Computed values

Q: What does rev-vdW-DF2 give for the band of the antisymmetric C-H stretch of CH3 bonded to Si (6 modes per cell) at the reacting site after the step O-H* + SiMe3(NMe2) → O-SiMe3* + HNMe2 on dried amorphous SiO2 with strained, exposed Si sites and 1.4 free OH/nm² (slab model with a cell area of 1.5 nm²) (remark: one small patch, and a learned potential made the glass; the product may have lower forms)?
A: The mean length of the stretching bonds is 1.103 Å.

Q: What does r2SCAN+rVV10 give for the band of the Si-H stretch of SiH bonded to Ge and two Si (one mode per cell) at the reacting site before the step SiH4(g) → SiH3* + H* (at two bonded surface atoms (bare Ge and bare Ge)) on otherwise H-covered Si(110) (1.3 nm² cell)?
A: The mean length of the stretching bonds is 1.497 Å and the Cartesian force constant between the bond's two atoms (along the bond) is 15.6 eV/Å².